DFT results

HSE06 gives the (110) face of tetragonal scandium hafnium nitride (ScHfN₂) (P4/mmm) (4.5 Å film) a workfunction of 2.1 eV.
r2SCAN+D3(BJ)-ATM predicts that hexagonal intermetallic Mg₃Ir₂CuIn₃ (P6̄2m) has a formation energy of -0.3 eV atom⁻¹.
PBEsol predicts that an orthorhombic PrAsTe(010) slab (Pnma) (4.1 Å film) has a surface energy σ of 0.8 J m⁻².
HSE06 predicts that rhombohedral lithium lutetium telluride (LiLuTe₂) (R3̄m) has an atomic volume of 28 Å³/atom.
OFR2 predicts that a neutral silver antisite on the tungsten site in cubic intermetallic W₃Ag (Pm3̄m) (32-atom cell, W-rich) (remark: doubtful: it includes the strain energy of another functional's geometry) has a formation energy E_f of -1.3 eV.
rVV10 gives a phosphorus-on-sulfur substitution (site 5 of 6) in trigonal hafnium zirconium platinum sulfide (HfZrPtS₆) (P3m1) (1 in 24) a total spin magnetic moment of the cell of 0.996 Bohr magnetons and a maximum site-projected spin moment of 0.234 Bohr magnetons.
PET-OMat-S (machine-learned potential) gives the (100) surface of Zr3Cr2N5 (C2/m) (17.5 Å film) a surface energy σ of 1.8 J m⁻².
r2SCAN+D3(BJ) predicts that Bi substituting for Se in Zn3S2Se (P-4m2) (1 in 8) (remark: doubtful: it includes the strain energy of another functional's geometry) has a substitutional energy of 3.2 eV.